Rh2PdAl (P4/mmm, #123) by optB88-vdW -> theoretical Eg 0.0 eV
Li2TiF6 (P-31m, #162), [0001]–[1-100] shear strain: +3.38% by DD-r²SCANH -> theoretical Eg 9.9 eV
Si2S3 (R-3m) by DFT (LDA) -> theoretical Eg 0.0 eV
MgScHf (P3m1, #156) by HSE12 -> theoretical Eg 0.0 eV
ScNaS2 (R-3m, #166) by HISS+SOC -> theoretical Eg 2.7 eV
Sc2S3 (Fddd, #70) by vdW-DF3-opt2 -> theoretical Eg 0.9 eV; vs experiment: band gap 2.8 eV
Cu2HgSiSTe2Se (Cm), +1.2% shear strain between [001] and [010] by optB86b-vdW (remark: doubtful: the gap is so narrow that the bands may be crossed or inverted) -> theoretical Eg 0.1 eV
MoPt2-type WPt2, 12 GPa by HISS -> theoretical Eg 0.0 eV
Ag2Li2ZrO4 (C2/m, #12) by DFT-HSE06 -> theoretical Eg 2.3 eV
In5As4Sb (R3m, #160), uniaxial strain ∥ [11-20]: -0.75% by DFT (LDA) -> theoretical Eg 0.0 eV
WV2S6 (R-3, #148) by rVV10+SOC -> theoretical Eg 0.0 eV
Ba3B2Hf3O12 (P-62m, #189) by DSH -> theoretical Eg 6.7 eV